We ran DFT (r2SCAN) on γ-SrRh$_{2}$As$_{2}$(105) surface and found that its surface energy σ is 0.72 J/m2.
When the (0001) surface of ternary skutterudite Ge3Ir2Se3 (space group R-3) is calculated with DFT (r2SCAN), the surface energy σ is 1.04 J/m2.